{"formula": "rhombohedral lanthanum aluminum oxide", "case": "missing Al atom, net spin 2 μB at charge +1 and 1 μB at charge 0, in a metastable form at charge 0", "xc": "DD-r2SCAN", "remark": "the same atoms are lower as another defect; such values missed their lab check", "vertical emission energy if radiative (electron capture at charge +1) [eV]": 3.45, "vertical photoionization energy (electron release from charge 0) [eV]": 6.17, "vertical emission energy if radiative (hole capture at charge 0) [eV]": 0.08, "vertical photoionization energy (hole release from charge +1) [eV]": 2.80}
{"formula": "CH₂C(CH)CH₂* dissociation to CH₂C(CH)CH* + H* on the RuAl(110) surface exposing both Al and Ru", "xc": "harmonic transition-state theory on rev-vdW-DF2", "remark": "this method missed its lab check on barriers", "log10 of the forward rate constant in s⁻¹ (200 °C)": 8.0, "log10 of the forward rate constant in s⁻¹ (300 °C)": 8.9, "log10 of the forward rate constant in s⁻¹ (400 °C)": 9.5, "log10 of the backward rate constant in s⁻¹ (300 °C, per site at unit coverages)": 8.4}
{"formula": "wurtzite aluminium nitride", "sg": "P6₃mc, No. 186", "case": "O incorporated on the N sublattice next to Zr incorporated on the Al sublattice, charge -1, spin 1/2, about Cs symmetry, nucleus: O with 3 Al at 1.78 to 1.96 Å and 1 Zr at 2.11 Å, part of the defect, 2.11 Å from the atom with the most spin", "xc": "DD-PBE0 on HSE06 geometries", "isotropic ¹⁷O hyperfine coupling a [MHz]": 5.62, "axial ¹⁷O hyperfine coupling b (A∥ = a + 2b) [MHz]": -1.67, "net spin on the atom (in its Voronoi cell) [electrons]": 0.009}
{"formula": "Ga₂O₃ with an amorphous structure", "case": "Ga atom (with a share of the trapped electrons; neighbours O at 1.86, 1.94, 1.98 and 2.26 Å; nearest metal Ga at 2.53 Å; 1.81 Å from the defect) at an O vacancy with one H 3.0 Å away (charge -1; as H on metal; the missing O was bonded to 3 Ga; the metals nearest to the vacant site are Ga at 1.5 Å, Ga at 1.8 Å, Ga at 2.3 Å, Ga at 3.2 Å and Ga at 3.5 Å)", "xc": "HSE06 ΔSCF on r2SCAN geometries", "remark": "not checked against measurements; a learned potential made the glass; metals trap two of the electrons; without the cell's charged background, about 0.2 eV higher per unit of positive charge", "core-level Ga 2p binding-energy shift (relative to its element's mean in the defect-free film) [eV]": -0.32}